Calculations on MnNiSb4 [P2/m] with r²SCAN yield a Mn spin moment magnitude (with SOC) of 3.46 μ_B.

With r²SCAN+rVV10, we obtain for Cu2 Ni1 Te4 Zn1 [I-42m, no. 121] a B_0 of 58 GPa.

With r²SCAN, we obtain for Ni1 Yb1 [Pnma, no. 62] a maximum spin moment within an atomic sphere of 0.32 μ_B and an energy of the lowest competing magnetic order relative to the lowest altermagnetic order of -1.7 meV per magnetic atom.

Calculations on Al5 Ru6 W1 [Cmmm, no. 65] with r²SCAN yield a density of states at the Fermi level of 0.52 per eV per atom.

With r²SCAN, we obtain for Ca2Pt6Ge [C2/m] a plasma frequency of 3.47 eV, a v_F,rms of 4.95 ×10⁵ m/s, an electrical resistivity times electron MFP of 21.3 ×10⁻¹⁶ Ω m², a lowest Drude plasma frequency of 2.64 eV, a highest plasma frequency ω_p in any direction of 4.04 eV and a ρ × λ (best axis) of 16.4 ×10⁻¹⁶ Ω m².

With r²SCAN+rVV10 shifted to the HSE06 gap, we obtain for Be1 Cu2 Ge1 Te4 [I-4, no. 82] a refractive index in the long-wavelength limit of 3.47, an ε_inf of 12.0, an index of refraction at 589 nm of 2.94, a long-wavelength birefringence of 0.018, a birefringence at 589 nm of 0.084 and a photon energy at which the direct absorption coefficient reaches 1 μm⁻¹ of 1.08 eV.

Calculations on C13H12N2O4 [P2_1, no. 4] with r²SCAN+rVV10 yield an electron occupation of the 2p subshell per nitrogen atom of 3.8 and a nitrogen 2p band centre (filled states only, valence band top at zero) of -3.86 eV.

With r²SCAN+rVV10, we obtain for CsRb3K2I6 [C2/m] an electric field gradient V_zz at Cs of -1.95 ×10²¹ V/m², an asymmetry parameter η of the Cs EFG tensor of 0.14, an unsigned quadrupole coupling constant (QCC) of Cs of 0.162 MHz, a frequency of the uppermost Cs NQR line of 0.035 MHz, an electric field gradient V_zz at K of 0.142 ×10²¹ V/m² and an asymmetry parameter η of the K EFG tensor of 0.34.

Calculations on C11H8ClN3O [P-1, no. 2] with r²SCAN+rVV10 yield an electric field gradient V_zz at O of -15.4 ×10²¹ V/m², an asymmetry parameter η of the O EFG tensor of 0.19, an unsigned quadrupole coupling constant (QCC) of O of 9.53 MHz, a frequency of the uppermost O NQR line of 2.84 MHz, an electric field gradient V_zz at Cl of 34.8 ×10²¹ V/m² and an asymmetry parameter η of the Cl EFG tensor of 0.08.

With r²SCAN+U, we obtain for BiCrTiO6 [P42nm] an electron occupation of the 6s subshell per bismuth atom of 1.0, a bismuth 6s band centre (filled states only, valence band top at zero) of -9.82 eV, an electron occupation of the 6p subshell per bismuth atom of 1.0, a bismuth 6p band centre (filled states only, valence band top at zero) of -5.24 eV, an electron occupation of the 3d subshell per chromium atom of 4.0 and a chromium 3d band centre (filled states only, valence band top at zero) of -2.35 eV.

With r²SCAN, we obtain for Ag1 Ga2 Mg1 Zn1 [Cmcm, no. 63] an Im ε_inter at ħω = 3 eV of 10 and an Im ε_inter at ħω = 5 eV of 2.7.

With r²SCAN, we obtain for Fe1 Ru3 Si2 [P4/mmm, no. 123] a maximum spin moment within an atomic sphere of 3.35 μ_B.